DFT results

Within DFT (PBEsol), tetragonal BeZnSnGeP4 in I-4, no. 82 is found to have a hole conductivity effective mass (directional harmonic mean) of 0.218 m_0.
Within DFT (PBEsol), a sheet of InS (+1.6% uniaxial strain in its plane, at right angles to a shortest lattice vector) (remark: doubtful) is found to have a hole conductivity effective mass (directional harmonic mean) of 3.715 m_0.